DFT results

ThAu2 in P6/mmm | r2SCAN | field gradient Vzz (Th): 32.6 ×10²¹ V/m² | field gradient's asymmetry (Th): 0.00 | quadrupole coupling size (Th): 2455 MHz | highest NQR line (Th): 736 MHz
monoclinic I6 Pb5 S2 in C2/m, No. 12 | r²SCAN+rVV10 | field gradient Vzz (S): 2.12 ×10²¹ V/m² | field gradient's asymmetry (S): 0.88 | quadrupole coupling size (S): 3.56 MHz | highest NQR line (S): 2.00 MHz